cubic indium phosphide (No. 216), (Cd_In + N_P) complex, charge -1, C3v symmetry, atom: the defect's N, with 3 In and 1 Cd as neighbours; DFT (r2SCAN); single-atom (Einstein) wavenumber (stiffest axis, with all other atoms held): 465 cm-1; single-atom (Einstein) wavenumber (middle axis, with all other atoms held): 465 cm-1; single-atom (Einstein) wavenumber (softest axis, with all other atoms held): 381 cm-1
molybdenite (molybdenum disulfide) (No. 194), (F_S + O_S) complex, 2H polytype, at the measured lattice, charge -1, Cs symmetry, atom: the defect's O, with 3 Mo as neighbours; DFT (r2SCAN); single-atom (Einstein) wavenumber (stiffest axis, with all other atoms held): 486 cm-1; single-atom (Einstein) wavenumber (middle axis, with all other atoms held): 480 cm-1; single-atom (Einstein) wavenumber (softest axis, with all other atoms held): 473 cm-1
zinc-blende gallium arsenide (No. 216), F_As, charge 0, C2v symmetry, atom: the defect's F, with 2 Ga as neighbours; HSE06 at r2SCAN's lattice; single-atom (Einstein) wavenumber (stiffest axis, with all other atoms held, 64-site cell, one k-point): 244 cm-1
bixbyite In2O3 (Ia-3), Mg on In's site next to N on O's site, charge +2, C1 symmetry, atom: the defect's N, with 1 O, 1 Mg and 2 In as neighbours; DFT (r2SCAN); single-atom (Einstein) wavenumber (stiffest axis, with all other atoms held): 1036 cm-1; single-atom (Einstein) wavenumber (middle axis, with all other atoms held): 295 cm-1; single-atom (Einstein) wavenumber (softest axis, with all other atoms held): 235 cm-1
beta-gallium oxide (No. 12), (C_O + Ga_i) complex, charge +3, at a 3-fold site of O, C1 symmetry, atom: the defect's C, with 1 O and 3 Ga as neighbours; DFT (r2SCAN); single-atom (Einstein) wavenumber (stiffest axis, with all other atoms held): 841 cm-1; single-atom (Einstein) wavenumber (middle axis, with all other atoms held): 708 cm-1; single-atom (Einstein) wavenumber (softest axis, with all other atoms held): 650 cm-1
wurtzite beryllium oxide (No. 186), B_Be, charge +1, C3v symmetry, atom: the defect's B, with 4 O as neighbours; DFT (r2SCAN); single-atom (Einstein) wavenumber (stiffest axis, with all other atoms held): 837 cm-1; single-atom (Einstein) wavenumber (middle axis, with all other atoms held): 837 cm-1; single-atom (Einstein) wavenumber (softest axis, with all other atoms held): 822 cm-1
4H-silicon carbide (No. 186), (B_C + P_Si) complex, 4H polytype, charge 0, C3v symmetry, atom: the defect's B, with 1 P and 3 Si as neighbours; DFT (r2SCAN); single-atom (Einstein) wavenumber (stiffest axis, with all other atoms held): 820 cm-1; single-atom (Einstein) wavenumber (middle axis, with all other atoms held): 793 cm-1; single-atom (Einstein) wavenumber (softest axis, with all other atoms held): 790 cm-1
hexagonal La2O3 (P-3m1), Al on La's site next to Ge on La's site, charge -1, C1 but nearly Cs symmetry, atom: the defect's Al, with 4 O as neighbours; DFT (r2SCAN); single-atom (Einstein) wavenumber (stiffest axis, with all other atoms held): 539 cm-1; single-atom (Einstein) wavenumber (middle axis, with all other atoms held): 492 cm-1; single-atom (Einstein) wavenumber (softest axis, with all other atoms held): 431 cm-1